Computed values

crystal & system & functional & remark & result \\
\hline
amorphous SiO$_{2}$ with 1.4 × 10¹⁴ free OH groups/cm² & etch step (*O)3Si(OH) + HCl(g) → (*O)2SiCl(OH) + *OH (HCl breaking the Si-O back bond), scission of the 1.66 Å bond at the Si with starting Si-O bonds of 1.62, 1.63, 1.65 and 1.66 Å, in-plane cell area 1.45 nm² & rev-vdW-DF2//r2SCAN+rVV10 & r2SCAN+rVV10 missed its lab check on barriers; one patch of a glass that a learned potential made; one site of one small amorphous model; the surface is metastable, as it has a lower form & E$_{a}$ (from the adsorbed state) 0.84 eV; ΔE$_{TS}$ vs. isolated reactants 0.47 eV; E$_{a}$,rev 1.64 eV \\
Ir(111) (clean surface) & surface Ir atom (bonded to 9 Ir, and to Cl of the adsorbate; level with the adsorbate-free surface's top heavy atom; one of 6 alike) beside the adsorbed product of the step MoCl4* → MoCl3* + Cl* (earlier: MoCl5 dissociates at its bond to Cl), adsorbed at a surface density of 0.98 × 10¹⁴ per cm² & r2SCAN+rVV10 & the product may have lower forms & d$_{min}$(Ir–Ir) 2.66 Å; largest bonded Ir–Ir distance 2.78 Å; Ir–Cl(ads) bond length 2.44 Å \\